Calculated properties

aqueous cleavage of the Si-O bond of Si(OH)3-OPO(OH)2 (a cluster model of phosphosilicate glass) by HF with HCl, 1 M pre-complexed etchant, +3 explicit H2O, associative route; ωB97M-V/SMD//B3LYP-D4 (remark: this method missed its lab check); in vacuo electronic energy contribution to the free energy of activation at 25 °C: 43.6 kJ mol⁻¹; continuum solvation contribution to the Gibbs energy of activation at 25 °C: -17.2 kJ mol⁻¹; vibrational zero-point term in the activation Gibbs energy at T = 25 °C: 8.1 kJ mol⁻¹; thermal enthalpy contribution to ΔG‡ at 25 °C: -4.2 kJ mol⁻¹; activation entropy term −TΔS‡ at 25 °C: 9.6 kJ mol⁻¹
cubic ordered Mg$_{0.25}$Zn$_{0.75}$Se [P$\bar{4}$3m, no. 215], Y dopant on a Zn site (YZn), ordered phase of the alloy; r²SCAN with HSE06 band edges + a hydrogenic model with r²SCAN's band mass (remark: the host's gap may be too narrow; this method missed its lab check); E(0/+) - E$_{VBM}$: 2.61 eV; donor ionization energy (0/+): 0.03 eV
free-standing (100)-cut membrane of rutile-structured SnO$_2$ (P42/mnm) comprising 6 cationic layers, 2×1 slab model with a 30 Å² cross section, 2 NH$_3$ added to each of its two faces; LDA on r²SCAN+rVV10 geometries (remark: not checked against measurements; sensitive to the arrangement of H); absolute value of the vacuum-level discontinuity across the film: 0.02 eV
aqueous-phase oxidation of Si(OH)-Si at its Si-Si bond (corner site, H-passivated Si10 cluster, (111) model) by ClO⁻, 3 additional explicit water molecules, 1 M etchant, single-step oxidation; ωB97M-V/SMD//B3LYP-D4 (remark: this method missed its lab check); electronic energy of the reactant complex relative to the isolated reactants: -50.2 kJ mol⁻¹; electronic energy of the transition state relative to the separated reactants (2 Si-O bonds form, Si-Si breaks and O-Cl breaks): -38.7 kJ/mol; product complex (PC) electronic energy relative to infinitely separated reactants: -539.6 kJ mol⁻¹
thermal ALD of MoSi2 on Si-terminated hexagonal MoSi2(10-11) from Mo(CO)6, then SiH3N(CH3)2, doses: 10 Pa for 2 s then 100 Pa for 10 s, with 5 s purges; a mean-field microkinetic model on optB88-vdW//rev-vdW-DF2 (worse than guessing on published processes) (remark: this model missed its lab check; the model has no sink for the precursor's carbon, so any that stays limits growth; saturation is unsure, as dense layers rebuild the surface; no growth of MoSi2, with solid Si3N4 favoured; that may be false, as this functional puts deposition too far uphill); net Mo growth per cycle at 200 °C: 0.00 atoms/nm²; net Si growth per cycle at 200 °C: 0.00 atoms/nm²
amorphous Ga-Zn oxide (Ga:Zn = 5:1), Zn atom (bonded to 4 O and 1 H; to 4 O without the defect; 2.06 Å from the defect) at interstitial H (charge -1; as H on metal; nearest metals Ga at 1.5 Å, Zn at 2.1 Å, Ga at 2.5 Å, Ga at 2.8 Å and Ga at 2.9 Å); DFT-r2SCAN (remark: not checked against measurements; a learned potential made the glass; usually not the lowest form at this charge; without the cell's charged background, about 0.2 eV higher per unit of positive charge; with the core hole its sign may differ); Zn 1s binding energy shift in the initial-state approximation, relative to the Zn mean in the pristine film: -0.14 eV; initial-state Zn 1s core-level binding energy shift relative to the same atom in the defect-free structure: 0.16 eV
fluorinated bixbyite In2O3(111), with 3.4 bridging F per nm², recoil ejection of O from the surface, kick along the outward normal to the O atom, which has 3 O-In bonds to the surface and lies 0.63 Å below the highest atom, 1.78 nm² cell at 0 K; DFT-r2SCAN (remark: not checked against measurements); frozen-geometry removal energy E$_{rem}$ of neutral O: 6.26 eV
Ta/Ru(0001) (single adatom, 1.5% biaxial tensile strain); r²SCAN+rVV10; adatom–Ru bond length (shortest) at the lowest-barrier diffusion transition state: 2.31 Å; adatom height at the transition state of the easiest hop, relative to the clean surface's outermost atom: 1.74 Å; net atomic charge from Bader analysis at the saddle of the easiest hop: 0.85 e; absolute value of the Hirshfeld-projected spin moment on the adatom, easiest-hop TS: 0.00 μ_B